{"compound": "Co diffusion along the coincidence interface of Cu(111) with two sheets of 2H-MoS2", "system": "commensurate 19:12 interface supercell, rotated 6.6°, MoS2 strained -0.2%/-0.2%", "method": "r2SCAN+rVV10", "remark": "the same calculation in r2SCAN missed its lab check; an idealized interface", "migration barrier of the pair of substitutional Co and a vacancy on Cu sites (along [-101]) [eV]": 1.05, "migration barrier of the pair of substitutional Co and a vacancy on Cu sites (along [1-21]) [eV]": 1.05, "migration barrier of the Co interstitial or interstitialcy (along [-101]) [eV]": 1.58, "migration barrier of the Co interstitial or interstitialcy (along [1-21]) [eV]": 1.58}